DFT results

DFT (r2SCAN) run on K₂O in I4₁/amd, No. 141 finished: electronic permittivity by r2SCAN = 3.30
DFT (r2SCAN) run on Ba₄Bi₃KO in I4/mcm, No. 140 finished: electronic permittivity by r2SCAN = 7.79